Simulation summary

| Crystal | Symmetry | Theory | Remark | Result |
|---|---|---|---|---|
| NiSe | Cmc21 | r²SCAN+rVV10 | the magnetic order is undecided | largest local moment 0.36 μ_B; μ_0M_s 0.00 T; abs((N_↑ − N_↓)/(N_↑ + N_↓)) at EF 0.00 %; energetic preference for ferromagnetism over the lowest-lying alternative ordering -1.1 meV per magnetic atom |
| Cu3MnRh4O9 (copper manganese rhodium oxide) | P-6m2 | r²SCAN+U | the magnetic order is undecided | largest local moment 3.00 μ_B; μ_0M_s 0.00 T |